NiF2(110), reaction Ni(HCOO)* + F* + HCOOH(g) → Ni(HCOO)2* + HF(g) at a top Ni atom (originally bonded to 5 F), 1.20 nm² cell by HSE06-D3(BJ)//r2SCAN+rVV10 (remark: not checked against measurements) → reaction energy of the ligand's uptake -0.25 eV
chlorinated m-HfO2(-111), Cl areal density 9.2 × 10¹⁴ cm⁻², reaction Hf(dmae)2* + Cl* + Hdmae(g) → Hf(dmae)3* + HCl(g) (dmae = 2-dimethylaminoethoxide) at a top Hf atom (originally bonded to 4 O and 3 Cl), lateral cell area of 1.31 nm² by HSE06-D3(BJ)//r2SCAN+rVV10 (remark: not checked against measurements; includes the strain of a crowded layer; may include a rearrangement of the surface) → reaction energy of the ligand's uptake 0.02 eV
(111) surface of CdF2, reaction Cd(HCOO)* + F* + HCOOH(g) → Cd(HCOO)2* + HF(g) at a top Cd atom (originally bonded to 7 F), lateral cell area of 1.50 nm² by RPBE//r2SCAN+rVV10 (remark: not checked against measurements; a state may be metastable) → reaction energy of the ligand's uptake 0.22 eV
fluorinated monoclinic HfO2(-111), with 18.3 F per nm², reaction HfBr2* + F* + HBr(g) → HfBr3* + HF(g) at a top Hf atom (originally bonded to 6 F; already out on the surface, 6.3 Å from its lattice site), in a rebuilt form of the surface, 1.31 nm² cell by r2SCAN+rVV10 (remark: not checked against measurements; the surface has many rebuilt forms, and lower ones may exist; the surface is metastable, as it has a lower form) → reaction energy of the ligand's uptake 0.28 eV
β-ZrF4(100) plus one ZrF4 formula unit, reaction Zr* + F* + HI(g) → ZrI* + HF(g) at the added Zr atom (originally bonded to 6 F), lateral cell area of 1.54 nm² by rev-vdW-DF2//r2SCAN+rVV10 (remark: not checked against measurements) → reaction energy of the ligand's uptake 0.37 eV
(10-10) surface of LaCl3, reaction La* + PEt3(g) → La(PEt3)* at a top La atom (originally bonded to 8 Cl), lateral cell area of 1.96 nm² by RPBE//r2SCAN+rVV10 (remark: not checked against measurements) → reaction energy of the ligand's uptake -0.18 eV
bare α-Al2O3(0001), reaction AlCl3(CO)* + CO(g) → AlCl3(CO)2* at a top Al atom (originally bonded to 3 O), 1.37 nm² cell by rev-vdW-DF2//r2SCAN+rVV10 (remark: not checked against measurements; a state may be metastable; the last uptake includes an O atom's return to its site) → reaction energy of the ligand's uptake -0.05 eV
rutile SnO2(110) fluorinated to a coverage of 9.3 F atoms/nm², reaction Sn(C2H5)* + F* + Zn(C2H5)2(g) → Sn(C2H5)2* + ZnF(C2H5)(g) at a top Sn atom (originally bonded to 5 O and 1 F), lateral cell area of 1.29 nm² by rev-vdW-DF2//r2SCAN+rVV10 (remark: not checked against measurements; a state may be metastable; sensitive to the slab's thickness) → reaction energy of the ligand's uptake 1.51 eV
β-ZrF4(100) with one added ZrF4 unit, reaction Zr(OCH3)2* + F* + CH3OH(g) → Zr(OCH3)3* + HF(g) at the added Zr atom (originally bonded to 6 F), 1.54 nm² cell by rev-vdW-DF2//r2SCAN+rVV10 (remark: not checked against measurements) → reaction energy of the ligand's uptake -0.02 eV
clean bixbyite Y2O3(111), reaction YCl3(PMe3)* + PMe3(g) → YCl3(PMe3)2* at a top Y atom (originally bonded to 5 O), lateral cell area of 1.94 nm² by r2SCAN+rVV10 (remark: not checked against measurements; a state may be metastable) → reaction energy of the ligand's uptake -0.63 eV
SrF2(111), reaction SrBr* + F* + HBr(g) → SrBr2* + HF(g) at a top Sr atom (originally bonded to 7 F), 1.29 nm² cell by ωB97M-V//r2SCAN+rVV10 (remark: not checked against measurements; a state may be metastable) → reaction energy of the ligand's uptake -0.20 eV
(100) face of ZnCl2 in the δ phase, reaction Zn* + PEt3(g) → Zn(PEt3)* at a top Zn atom (originally bonded to 4 Cl), lateral cell area of 1.82 nm² by r2SCAN+rVV10 (remark: not checked against measurements) → reaction energy of the ligand's uptake -1.29 eV
sixfold-coordinated site on the α-AlF3 (01-12) surface, reaction Al* + F* + H2(g) → AlH* + HF(g) at a top Al atom (originally bonded to 6 F), lateral cell area of 1.92 nm² by RPBE//r2SCAN+rVV10 (remark: not checked against measurements) → reaction energy of the ligand's uptake 1.67 eV
(10-14) surface of MnCl2, reaction MnBr* + Cl* + HBr(g) → MnBr2* + HCl(g) at a top Mn atom (originally bonded to 5 Cl), lateral cell area of 1.58 nm² by r2SCAN+rVV10 (remark: not checked against measurements) → reaction energy of the ligand's uptake -0.10 eV